First-principles data

| crystal | symmetry | theory | result |
|---|---|---|---|
| L12 Mg3In | Pm-3m | r²SCAN | modulus of elasticity in shear 23.7 GPa; Young modulus 60.4 GPa; Poisson ratio (ν) 0.27; calculated density 3.51 g/cm3; B 44.6 GPa; universal anisotropy index A^U 0.00 |
| Li3BiI6 | C2 | r2SCAN+rVV10 | effective mass of electrons at an angle of 3° to [101] 0.42 m0; effective electron mass in the b direction 1.9 m0; effective mass of electrons at an angle of 3° to [10−1] 3.7 m0 |